Compound, Symmetry, System, Theory, Computed E_g [eV]
(010)-oriented RbHS surface, "P2_1/m, #11", 5.0 Å slab, HSE12s, 3.99